When the (110) rutile PbO₂ surface (7.1 Å thick film) is calculated with HSEsol, the theoretical smallest direct gap is 1.319 eV.

When Ti₂N₂O [Cmc2₁, #36] is calculated with N12-SX, the theoretical smallest direct gap is 3.377 eV.